DFT results

1. orthorhombic Cs2MnSnTe4 in Fddd, +3.6% uniaxial strain along [010], other dimensions held: BLYP computed E_g 0.39 eV